Relaxed structures from a DFT study of N on C's site at the Lomer edge dislocation in C (Fd-3m)

They can include metastable forms and reference structures, such as a clean host or a free molecule. Learned potentials proposed many of the starting structures, and made any amorphous part.

The defect in the dipole's cell (C559N, net moment 1 μB), relaxed in r2SCAN:
560
Lattice="12.608 -12.6352 -1.2587 12.6073 12.6352 1.2585 0 0 10.0687" pbc="T T T"
C 12.598 -11.273 0
C 13.976 -10.379 -0.001
C 11.46 -10.335 0
C 12.906 -7.667 -0.001
C 15.445 -7.688 0
C 7.963 -7.584 -0.01
C 10.432 -7.634 -0.003
C 11.684 -6.759 -0.002
C 14.189 -6.771 -0.001
C 16.752 -6.781 0
C 9.216 -6.749 -0.006
C 5.481 -4.231 -0.004
C 7.963 -4.231 -0.004
C 10.398 -4.132 -0.003
C 12.866 -4.07 -0.001
C 15.413 -4.031 0.001
C 18.018 -3.968 0.002
C 20.642 -3.968 0.002
C 6.722 -3.433 -0.004
C 4.309 -3.304 -0.003
C 9.134 -3.304 -0.003
C 11.558 -3.19 -0.002
C 14.065 -3.148 0
C 16.65 -3.086 0.002
C 22.009 -3.086 0.002
C 19.33 -2.994 0.003
C 5.922 -0.846 -0.003
C 7.522 -0.846 -0.003
C 0.977 -0.472 0
C 3.492 -0.546 -0.002
C 9.952 -0.545 -0.002
C 12.467 -0.472 0
C 15.005 -0.421 0.002
C 23.654 -0.421 0.002
C 17.615 -0.29 0.01
C 21.044 -0.29 0.01
C 18.088 5.051 1.249
C 12.462 -12.16 1.258
C 14.063 -9.485 1.258
C 11.556 -9.444 1.258
C 12.865 -8.563 1.258
C 15.411 -8.6 1.258
C 10.397 -8.502 1.259
C 6.722 -5.903 1.252
C 9.22 -5.897 1.252
C 11.685 -5.876 1.256
C 14.189 -5.862 1.258
C 16.752 -5.852 1.259
C 19.33 -5.846 1.259
C 5.47 -5.068 1.253
C 7.974 -5.068 1.253
C 10.433 -5.004 1.254
C 12.907 -4.967 1.257
C 15.446 -4.945 1.259
C 18.035 -4.903 1.26
C 6.722 -2.624 1.255
C 4.376 -2.437 1.255
C 9.068 -2.437 1.255
C 11.469 -2.297 1.257
C 13.98 -2.253 1.258
C 16.584 -2.181 1.26
C 22.075 -2.181 1.26
C 19.33 -2.07 1.263
C 5.636 -1.674 1.256
C 7.808 -1.674 1.255
C 3.313 -1.433 1.256
C 10.131 -1.433 1.256
C 12.606 -1.359 1.258
C 15.142 -1.308 1.26
C 23.517 -1.308 1.26
C 17.777 -1.184 1.264
C 20.882 -1.184 1.264
C 5.165 1.19 1.257
C 8.278 1.19 1.257
C 2.529 1.311 1.258
C 10.914 1.311 1.258
C 13.453 1.362 1.258
C 15.937 1.436 1.262
C 22.722 1.436 1.261
C 18.26 1.682 1.307
C 20.399 1.682 1.307
C 6.721 2.076 1.258
C 3.973 2.186 1.258
C 9.47 2.186 1.258
C 12.076 2.256 1.258
C 14.592 2.3 1.259
C 17 2.449 1.267
C 21.659 2.449 1.267
C 5.426 4.906 1.259
C 8.017 4.906 1.259
C 10.607 4.948 1.258
C 13.145 4.968 1.257
C 15.62 5.001 1.256
C 6.722 5.849 1.259
C 9.299 5.855 1.259
C 11.863 5.864 1.258
C 14.368 5.876 1.257
C 16.835 5.886 1.252
C 19.329 5.894 1.252
C 15.653 8.503 1.256
C 10.639 8.604 1.259
C 13.185 8.565 1.258
C 14.493 9.445 1.257
C 11.987 9.488 1.259
N 19.33 2.573 1.433
C 12.605 -11.274 2.517
C 13.978 -10.38 2.516
C 11.468 -10.336 2.517
C 12.907 -7.666 2.516
C 15.445 -7.688 2.517
C 7.972 -7.571 2.514
C 10.435 -7.631 2.515
C 11.686 -6.758 2.515
C 14.189 -6.771 2.516
C 16.752 -6.781 2.517
C 6.722 -6.735 2.513
C 9.221 -6.742 2.512
C 5.481 -4.23 2.512
C 7.963 -4.23 2.512
C 10.398 -4.132 2.513
C 12.866 -4.07 2.516
C 15.412 -4.032 2.517
C 18.017 -3.97 2.519
C 20.642 -3.97 2.519
C 6.722 -3.432 2.513
C 4.309 -3.303 2.513
C 9.134 -3.303 2.513
C 11.558 -3.19 2.514
C 14.064 -3.148 2.517
C 16.649 -3.088 2.519
C 22.01 -3.088 2.519
C 19.33 -2.998 2.521
C 5.922 -0.846 2.514
C 7.522 -0.846 2.514
C 0.978 -0.472 2.516
C 3.493 -0.545 2.515
C 9.951 -0.545 2.515
C 12.466 -0.472 2.516
C 15 -0.424 2.518
C 23.659 -0.424 2.518
C 17.602 -0.322 2.531
C 21.057 -0.322 2.531
C 4.998 0.313 2.515
C 8.445 0.313 2.515
C 2.39 0.426 2.516
C 11.054 0.426 2.516
C 13.589 0.475 2.517
C 16.104 0.545 2.522
C 22.555 0.546 2.522
C 18.527 0.825 2.544
C 20.132 0.825 2.544
C 6.722 3 2.517
C 4.04 3.09 2.516
C 9.403 3.09 2.516
C 11.989 3.15 2.516
C 14.496 3.192 2.517
C 16.918 3.305 2.523
C 21.74 3.305 2.522
C 5.409 3.973 2.517
C 8.034 3.973 2.517
C 10.64 4.035 2.517
C 13.187 4.072 2.516
C 15.654 4.134 2.517
C 18.093 4.221 2.516
C 20.566 4.221 2.516
C 16.831 6.738 2.511
C 9.299 6.784 2.518
C 11.862 6.773 2.517
C 14.366 6.759 2.515
C 15.618 7.631 2.513
C 8.016 7.732 2.519
C 10.606 7.69 2.517
C 13.144 7.668 2.516
C 14.582 10.338 2.515
C 12.071 10.383 2.517
C 13.445 11.276 2.516
C 19.329 3.411 2.567
C 12.465 -12.161 3.776
C 14.064 -9.485 3.775
C 11.558 -9.443 3.775
C 12.866 -8.563 3.775
C 15.412 -8.6 3.775
C 10.399 -8.501 3.774
C 6.722 -5.898 3.77
C 9.223 -5.892 3.77
C 11.686 -5.874 3.773
C 14.19 -5.862 3.775
C 16.753 -5.852 3.776
C 19.33 -5.847 3.777
C 5.469 -5.065 3.77
C 7.975 -5.065 3.77
C 10.436 -5.001 3.771
C 12.908 -4.966 3.774
C 15.446 -4.945 3.776
C 18.035 -4.904 3.777
C 6.722 -2.623 3.772
C 4.376 -2.437 3.772
C 9.068 -2.437 3.772
C 11.468 -2.297 3.773
C 13.979 -2.254 3.776
C 16.581 -2.188 3.781
C 22.079 -2.188 3.781
C 19.329 -2.077 3.781
C 5.636 -1.673 3.772
C 7.808 -1.673 3.772
C 3.313 -1.433 3.773
C 10.131 -1.433 3.773
C 12.605 -1.359 3.775
C 15.139 -1.309 3.778
C 23.52 -1.309 3.778
C 17.769 -1.196 3.785
C 20.89 -1.196 3.785
C 5.166 1.19 3.774
C 8.277 1.19 3.774
C 2.531 1.311 3.775
C 10.912 1.311 3.775
C 13.447 1.362 3.776
C 15.921 1.433 3.779
C 22.738 1.433 3.779
C 18.242 1.666 3.795
C 20.417 1.667 3.795
C 6.721 2.076 3.775
C 3.974 2.186 3.775
C 9.469 2.186 3.775
C 12.073 2.255 3.775
C 14.584 2.299 3.776
C 16.984 2.436 3.782
C 21.675 2.436 3.782
C 19.329 2.617 3.812
C 5.426 4.906 3.776
C 8.017 4.906 3.776
C 10.606 4.948 3.775
C 13.144 4.969 3.775
C 15.617 5.004 3.774
C 18.079 5.064 3.772
C 6.722 5.849 3.776
C 9.299 5.854 3.776
C 11.862 5.865 3.775
C 14.366 5.877 3.774
C 16.83 5.893 3.77
C 15.653 8.503 3.771
C 10.639 8.603 3.776
C 13.185 8.565 3.774
C 14.493 9.445 3.773
C 11.987 9.487 3.775
C 12.605 -11.273 5.034
C 13.979 -10.38 5.034
C 11.468 -10.336 5.034
C 12.908 -7.666 5.033
C 15.446 -7.687 5.034
C 7.978 -7.563 5.026
C 10.436 -7.63 5.031
C 11.687 -6.757 5.032
C 14.19 -6.77 5.034
C 16.753 -6.781 5.035
C 6.722 -6.731 5.028
C 9.225 -6.736 5.028
C 5.481 -4.228 5.029
C 7.963 -4.228 5.029
C 10.4 -4.129 5.03
C 12.866 -4.07 5.033
C 15.412 -4.034 5.036
C 18.017 -3.971 5.037
C 20.642 -3.971 5.037
C 6.722 -3.431 5.03
C 4.309 -3.302 5.03
C 9.135 -3.302 5.03
C 11.559 -3.189 5.032
C 14.064 -3.148 5.035
C 16.648 -3.09 5.038
C 22.011 -3.09 5.038
C 19.33 -2.999 5.038
C 5.922 -0.846 5.032
C 7.522 -0.846 5.032
C 0.98 -0.473 5.034
C 3.493 -0.545 5.032
C 9.95 -0.545 5.032
C 12.464 -0.473 5.034
C 14.998 -0.425 5.036
C 23.661 -0.425 5.036
C 17.603 -0.316 5.041
C 21.056 -0.316 5.041
C 4.999 0.313 5.032
C 8.445 0.313 5.032
C 2.391 0.426 5.033
C 11.053 0.426 5.033
C 13.587 0.475 5.034
C 16.1 0.546 5.038
C 22.559 0.546 5.037
C 18.527 0.84 5.045
C 20.132 0.84 5.045
C 6.722 3 5.034
C 4.041 3.09 5.034
C 9.403 3.09 5.034
C 11.988 3.15 5.034
C 14.493 3.192 5.034
C 16.916 3.305 5.035
C 21.743 3.305 5.035
C 19.329 3.433 5.04
C 5.409 3.973 5.034
C 8.034 3.972 5.034
C 10.639 4.035 5.034
C 13.185 4.072 5.033
C 15.652 4.134 5.033
C 18.088 4.232 5.032
C 20.571 4.232 5.032
C 16.828 6.743 5.028
C 9.299 6.783 5.035
C 11.862 6.773 5.034
C 14.365 6.761 5.032
C 15.616 7.634 5.03
C 8.017 7.731 5.036
C 10.606 7.69 5.035
C 13.143 7.669 5.033
C 14.583 10.338 5.032
C 12.073 10.382 5.034
C 13.446 11.276 5.033
C 12.464 -12.16 6.293
C 14.064 -9.485 6.292
C 11.558 -9.442 6.292
C 12.866 -8.563 6.292
C 15.412 -8.6 6.293
C 10.399 -8.5 6.289
C 6.722 -5.895 6.285
C 9.227 -5.887 6.285
C 11.687 -5.874 6.291
C 14.19 -5.862 6.293
C 16.753 -5.852 6.294
C 19.33 -5.846 6.294
C 5.468 -5.062 6.287
C 7.976 -5.062 6.287
C 10.437 -4.998 6.288
C 12.908 -4.966 6.292
C 15.446 -4.945 6.294
C 18.035 -4.904 6.295
C 6.722 -2.623 6.29
C 4.375 -2.437 6.29
C 9.068 -2.437 6.29
C 11.468 -2.297 6.291
C 13.979 -2.253 6.294
C 16.582 -2.185 6.297
C 22.078 -2.185 6.297
C 19.33 -2.074 6.297
C 5.636 -1.673 6.29
C 7.808 -1.673 6.29
C 3.313 -1.433 6.291
C 10.131 -1.433 6.291
C 12.605 -1.359 6.292
C 15.139 -1.309 6.295
C 23.52 -1.309 6.295
C 17.772 -1.19 6.298
C 20.887 -1.19 6.298
C 5.166 1.19 6.292
C 8.277 1.19 6.292
C 2.532 1.311 6.292
C 10.912 1.311 6.292
C 13.447 1.362 6.293
C 15.921 1.435 6.294
C 22.738 1.435 6.294
C 18.243 1.674 6.293
C 20.416 1.674 6.293
C 6.721 2.076 6.292
C 3.974 2.186 6.292
C 9.469 2.186 6.292
C 12.073 2.256 6.292
C 14.583 2.299 6.293
C 16.983 2.439 6.292
C 21.676 2.439 6.292
C 19.329 2.626 6.277
C 5.427 4.906 6.293
C 8.017 4.906 6.293
C 10.606 4.948 6.293
C 13.143 4.969 6.292
C 15.615 5.006 6.29
C 18.073 5.072 6.285
C 6.722 5.849 6.294
C 9.299 5.854 6.293
C 11.861 5.865 6.293
C 14.365 5.878 6.291
C 16.826 5.899 6.286
C 15.651 8.506 6.288
C 10.64 8.602 6.295
C 13.185 8.565 6.292
C 14.492 9.446 6.29
C 11.987 9.487 6.293
C 7.985 -7.554 7.534
C 10.435 -7.63 7.547
C 11.686 -6.758 7.55
C 6.722 -6.728 7.541
C 9.228 -6.732 7.539
C 5.481 -4.23 7.547
C 7.963 -4.23 7.547
C 10.399 -4.131 7.549
C 6.722 -3.432 7.548
C 4.309 -3.303 7.549
C 9.135 -3.303 7.549
C 5.922 -0.846 7.549
C 7.522 -0.846 7.549
C 9.951 -0.545 7.55
C 8.445 0.313 7.55
C 16.916 3.308 7.546
C 21.743 3.308 7.546
C 19.329 3.436 7.505
C 15.652 4.135 7.548
C 18.086 4.236 7.536
C 20.572 4.236 7.535
C 16.824 6.748 7.543
C 14.365 6.761 7.549
C 15.614 7.637 7.546
C 12.603 -11.273 7.551
C 13.978 -10.38 7.551
C 11.466 -10.336 7.551
C 12.907 -7.666 7.551
C 15.445 -7.688 7.551
C 14.189 -6.771 7.551
C 16.752 -6.781 7.552
C 12.866 -4.07 7.551
C 15.413 -4.031 7.554
C 18.017 -3.969 7.554
C 20.642 -3.969 7.554
C 11.559 -3.19 7.55
C 14.065 -3.147 7.552
C 16.65 -3.086 7.555
C 22.009 -3.086 7.555
C 19.33 -2.995 7.555
C 0.979 -0.472 7.551
C 3.493 -0.545 7.55
C 12.465 -0.472 7.551
C 15 -0.423 7.553
C 23.659 -0.423 7.553
C 17.607 -0.308 7.554
C 21.052 -0.308 7.554
C 4.999 0.313 7.55
C 2.39 0.426 7.551
C 11.053 0.426 7.551
C 13.588 0.475 7.552
C 16.102 0.548 7.553
C 22.557 0.548 7.553
C 18.53 0.849 7.552
C 20.13 0.85 7.552
C 6.722 3 7.551
C 4.041 3.09 7.551
C 9.403 3.09 7.551
C 11.988 3.15 7.551
C 14.494 3.193 7.55
C 5.409 3.973 7.551
C 8.034 3.972 7.551
C 10.639 4.035 7.551
C 13.185 4.072 7.551
C 9.299 6.783 7.553
C 11.861 6.773 7.552
C 8.017 7.731 7.554
C 10.606 7.69 7.553
C 13.143 7.669 7.551
C 14.583 10.338 7.55
C 12.072 10.382 7.552
C 13.446 11.276 7.551
C 12.46 -12.16 8.81
C 14.062 -9.485 8.809
C 11.554 -9.443 8.809
C 12.864 -8.563 8.809
C 15.411 -8.6 8.81
C 10.394 -8.503 8.808
C 6.722 -5.901 8.804
C 9.221 -5.895 8.805
C 11.685 -5.876 8.808
C 14.189 -5.862 8.81
C 16.753 -5.851 8.811
C 19.33 -5.846 8.811
C 5.469 -5.067 8.806
C 7.975 -5.067 8.806
C 10.434 -5.003 8.808
C 12.907 -4.967 8.809
C 15.446 -4.945 8.811
C 18.035 -4.903 8.812
C 6.722 -2.624 8.807
C 4.375 -2.437 8.808
C 9.068 -2.437 8.807
C 11.469 -2.297 8.809
C 13.981 -2.252 8.811
C 16.585 -2.178 8.815
C 22.074 -2.178 8.815
C 19.33 -2.066 8.815
C 5.636 -1.674 8.807
C 7.808 -1.674 8.807
C 3.313 -1.433 8.808
C 10.131 -1.433 8.808
C 12.606 -1.359 8.81
C 15.143 -1.306 8.812
C 23.516 -1.306 8.812
C 17.78 -1.178 8.817
C 20.879 -1.178 8.817
C 5.166 1.19 8.809
C 8.278 1.19 8.809
C 2.531 1.311 8.809
C 10.913 1.311 8.809
C 13.449 1.362 8.81
C 15.925 1.437 8.81
C 22.734 1.437 8.81
C 18.247 1.687 8.803
C 20.412 1.687 8.802
C 6.721 2.076 8.809
C 3.974 2.186 8.809
C 9.469 2.186 8.809
C 12.074 2.256 8.81
C 14.586 2.3 8.81
C 16.986 2.442 8.806
C 21.673 2.442 8.806
C 19.329 2.639 8.751
C 5.427 4.906 8.81
C 8.017 4.906 8.811
C 10.606 4.948 8.81
C 13.144 4.969 8.809
C 15.617 5.005 8.806
C 18.066 5.081 8.792
C 6.722 5.849 8.811
C 9.299 5.854 8.811
C 11.862 5.864 8.81
C 14.365 5.877 8.808
C 16.823 5.903 8.797
C 15.652 8.504 8.807
C 10.639 8.604 8.813
C 13.185 8.565 8.81
C 14.493 9.446 8.809
C 11.987 9.488 8.811
C 19.329 3.521 9.861
C 18.094 4.232 10.041
C 20.565 4.232 10.041
C 4.998 0.313 10.067
C 8.445 0.313 10.067
C 2.389 0.426 10.068
C 11.054 0.427 10.068
C 13.591 0.476 10.069
C 16.111 0.551 10.072
C 22.548 0.551 10.071
C 18.544 0.884 10.079
C 20.115 0.885 10.079
C 6.722 3 10.068
C 4.04 3.09 10.068
C 9.403 3.09 10.068
C 11.989 3.15 10.068
C 14.498 3.192 10.068
C 16.928 3.304 10.065
C 21.731 3.304 10.065
C 5.409 3.973 10.069
C 8.034 3.973 10.069
C 10.64 4.035 10.068
C 13.187 4.072 10.068
C 15.658 4.132 10.067
C 16.83 6.74 10.063
C 9.299 6.784 10.07
C 11.862 6.773 10.069
C 14.366 6.76 10.067
C 15.617 7.632 10.066
C 8.016 7.733 10.071
C 10.606 7.69 10.07
C 13.144 7.668 10.068
C 14.582 10.338 10.068
C 12.071 10.383 10.07
C 13.445 11.276 10.068
